Calculated properties

PBEsol predicts that HfVSe4 in #10 (remark: doubtful: it includes the strain energy of another functional's geometry) has a formation energy from the elements of -0.99 eV atom⁻¹.
PBEsol gives Nb3Mo4 (110) in #12 (8.7 Å thick) a nearest-neighbor distance averaged over all atoms of 2.609 angstrom, a slab thickness between the outermost nuclei of 7.664 angstrom and a closest atom–atom distance of 2.502 angstrom.
r2SCAN predicts that ScInAl2O6 in #146 has a speed of sound (longitudinal, polycrystalline) of 8.089 km/s, a vt (polycrystal) of 4.580 km/s and a Debye temperature from elastic wave velocities of 704.5 K.
PBE predicts that SiGe (010) in #25 (d_slab = 21.8 Å, hydrogen termination) has an ionization energy of 4.46 eV.